Compound  Symmetry  Case  Theory  Result  experimental value
YAgF4  R-3m  (11-20) surface plane, film 6.0 angstroms in thickness  DFT-PBE  mean distance to the nearest neighbour 2.199 Å; distance between the film's outermost nuclei 5.625 Å; shortest distance between two atoms 2.118 Å  -
In4Ga2As5Sb  P3m1  -  PBE+D3(BJ)  theoretical gap between filled and empty levels 0.000 eV  -
ordered In0.5Ga0.5P0.5As0.5  -  thin film exposing the (11-20) face, thickness ≈ 8 Å, indices referred to the ordered cell, Sb substituted for the outermost As  HSE06@PBE  theoretical band gap 1.86 eV  -
CoNiSi  Pnma  (100) surface plane, film 9.8 angstroms in thickness  DFT (LDA)  theoretical band gap 0.00 eV  -
ordered Hg0.5Cd0.5S0.5Te0.5  R3m  (11-20) surface plane, film 8.9 angstroms in thickness  DFT (r2SCAN)  ionization energy 5.58 eV  -
ordered In2.5Al0.5NSb2  Pm  -  DFT (r2SCAN)  lattice constant a 7.382 Å; lattice constant b 4.163 Å; lattice constant c 10.27 Å  -
Cu  Fm-3m  (111) surface, 8.4 Å film  PBE+D3  work function 4.77 eV  work function 4.9 eV (single crystal, (111) face, photoemission)
ordered Hg0.6Zn0.4Se0.2Te0.8  R3m  (11-20) surface plane, film 4.4 angstroms in thickness  DFT-PBEsol  surface energy 0.14 J/m²  -